Calculated properties

MACE-MPA-0 (machine-learned potential) run on Mg3BN3 in P4/mmm, biaxially strained by +3% in the (001) plane, cell otherwise fixed finished: elastic strain energy = 13.15 meV/atom, mean in-plane normal stress in the tension-positive convention = 6.189 GPa
DFT-r2SCAN run on VInO4-V, +3% equibiaxial strain in (001) finished: elastic strain energy = 15.94 meV/atom, mean in-plane normal stress in the tension-positive convention = 7.312 GPa
DFT-r2SCAN run on ordered InP0.75Sb0.25 in Amm2, +0.75% equibiaxial strain in (100) finished: elastic strain energy = 1.034 meV/atom, mean in-plane normal stress in the tension-positive convention = 0.831 GPa
rMS-RPBEl run on TiZrSr2O6 in C2/m, +0.8% equibiaxial strain in (001) finished: elastic strain energy = 1.325 meV/atom, mean in-plane normal stress in the tension-positive convention = 2.286 GPa
PET-OMat-S (machine-learned potential) run on AlBAsSb in Pmm2, +4.5% strain along [001], no Poisson relaxation finished: elastic strain energy = 17.18 meV/atom, uniaxial stress (tension positive) = 5.575 GPa
DFT (LDA) run on GeS2 in P42/nmc, +2.4% shear strain between [100] and [001] finished: elastic strain energy = 0.442 meV/atom, shearing stress (τ) = 0.289 GPa
PET-OMat-S (machine-learned potential) run on delafossite AgInO2 in R-3m, -2.4% uniaxial strain along [1-100] finished: elastic strain energy = 3.418 meV/atom, uniaxial stress (tension positive) = -2.938 GPa
DFT-PBEsol run on Al2GaN3 in P3m1, under uniaxial strain of -2% in the [0001] direction finished: elastic strain energy = 5.558 meV/atom, uniaxial stress (tension positive) = -7.929 GPa